Simulation summary

Compound; Functional; Remark; Result
one P atom on free-standing pristine monolayer 1H-MoS2; HSE06-D3(BJ) on r2SCAN+rVV10 geometries; "r2SCAN+rVV10 missed the one such barrier measured; partly strain, at r2SCAN+rVV10's lattice constant"; saddle-point energy for passage through the sheet relative to the isolated atom 1.46 eV
one Cl atom on free-standing pristine monolayer 1H-WSe2; RPBE-D3(0) on r2SCAN+rVV10 geometries; "r2SCAN+rVV10 missed the one such barrier measured; bonds of the sheet break open; new bonds form within the sheet; partly strain, at r2SCAN+rVV10's lattice constant"; "saddle-point energy for passage through the sheet relative to the isolated atom 5.96 eV; energy relative to ½ Cl₂ at the transition state for passing through 7.26 eV"